First-principles data

When the recoil ejection of SiCl3 from the surface of H-terminated Si(111) (one H per surface Si) after addition of 5.2 HCl per nm² (kick along the outward normal to the group SiCl3 as a whole, which has 1 Si-Si bond to the surface and whose Si lies 1.72 Å below the highest atom, 1.15 nm² cell at 0 K) is calculated with r²SCAN molecular dynamics (remark: this method missed its lab check on differences between elements' cohesive energies; the threshold for a recoil of one of its atoms alone could be quite different), the threshold recoil energy (at which the Si leaves as SiCl3(SiH2)) is 5.79 eV.